Y3Ir [Cmcm]
functional: r2SCAN
net spin moment μS from a spin-orbit calculation: 0.39 μB per formula unit